Computed values

According to r2SCAN+rVV10 + transition-state theory with a kT/h prefactor, a Si DB backed by three C atoms near the 4H-SiC(1-100)/SiO2 interface (0.2 Å into the 4H-SiC from interface 1, total charge 0, reaction: Si• + HF → Si-F + H) (remark: one path at one site in one model; the released atom ends up bonded, not free; a higher saddle may be missing; the products have a lower arrangement; not checked against measurements) has a log10(k_reverse [s⁻¹]) at 125 °C, incl. ZPE of 2.3 and a log10(k_reverse [s⁻¹]) at 400 °C, incl. ZPE of 6.9.
At the RPBE + transition-state theory with a kT/h prefactor level, a threefold-coordinated Ge atom with one dangling bond and three Ge neighbours, near the interface between HfO2 and Ge(001) (0.7 Å into the Ge from interface 2, the lower (001) face of Ge against HfO2, total charge 0, reaction: Ge-H + H′2 → Ge-H′ + HH′) (remark: one path at one site in one model; an end point may not be fully relaxed; more than one step, with one saddle converged; not checked against measurements) shows a log10(k_reverse [s⁻¹]) at 125 °C, incl. ZPE of -0.9 and a log10(k_reverse [s⁻¹]) at 400 °C, incl. ZPE of 4.9.
According to HSE06 + transition-state theory with a kT/h prefactor, a Si dangling bond (backed by three Si) near the interface of HfO2 on Si(001) (0.6 Å into the Si from interface 1, the upper (001) face of Si against HfO2, total charge 0, reaction: Si-H + HF → Si-F + H2) (remark: one path at one site in one model; an end point may not be fully relaxed; more than one step, with one saddle converged; the path dips below its end; not checked against measurements) has a log10(k_reverse [s⁻¹]) at 125 °C, incl. ZPE of -8.7 and a log10(k_reverse [s⁻¹]) at 400 °C, incl. ZPE of 0.3.
At the LC-ωPBE + transition-state theory with a kT/h prefactor level, a Si dangling bond (backed by three O) near the interface of SiO2 on Si(001) (model 2) (2.6 Å into the amorphous SiO2 from interface 1, total charge 0, reaction: Si• + H2O → Si-OH + H) (remark: one path at one site in one model; the bonds that change differ from those named; the products have a lower arrangement; not checked against measurements) shows a log10(k_reverse [s⁻¹]) at 125 °C, incl. ZPE of -3.2 and a log10(k_reverse [s⁻¹]) at 400 °C, incl. ZPE of 3.6.